precursor complex in the gas-phase ligand metathesis of MoBr$_{4}$ with SiH$_{2}$Cl$_{2}$ giving MoBr$_{3}$Cl and SiH$_{2}$BrCl, triplet electronic state
functional: ωB97M-V//ωB97X-D3(BJ)
remark: not checked against measurements
H − H(separated reactants) at 298 K: -11.1 kJ mol⁻¹

gaseous OsF3, name: osmium trifluoride
functional: ωB97X-D3(BJ)
shortest centre–ligand Os–F bond distance: 1.846 Å
longest center-to-ligand Os–F distance: 1.859 Å
smallest F–Os–F valence angle: 88 deg
largest fluorine–osmium–fluorine bond angle: 136 deg